Within r²SCAN with HSE06 band edges, MoP on β-Ga2O3(001) (remark: this method failed its lab check) is found to have an electron barrier of 0.27 eV and a hole barrier of 3.91 eV.
Within r²SCAN+rVV10, BeO(11-20) (P63mc) deposited on InSb(110) (F-43m) is found to have a work of separation of 0.24 J/m², a shortest distance across of 3.12 Å and an interface dipole of -0.08 eV.
Within r²SCAN+rVV10, the AlF3(01−12)/Ca(111) interface (remark: this method failed its lab check) is found to have a work of separation of 1.27 J/m², a work of adhesion (at most twice the metal's surface energy) of 1.12 J/m² and a contact angle of 0 degrees.
the Sc3In/O-terminated diamond(110) contact was studied in r²SCAN with HSE06 band edges (remark: this method failed its lab check), where its electron barrier equals 3.39 eV and its hole barrier equals 1.90 eV.